Calculated properties

formula	space group	system	method	result
SnCdSi₂O₆	C2/c, no. 15	(001) plane strained biaxially by -1.2%	r²SCAN	harmonic mean of the directional hole effective masses 1.389 m₀; strain energy 2.374 meV/atom; direction-averaged in-plane stress σ_ip (positive for tension) -2.248 GPa
SnPb	R3̄m, no. 166	-	PBE	heat of formation 0.0 eV atom⁻¹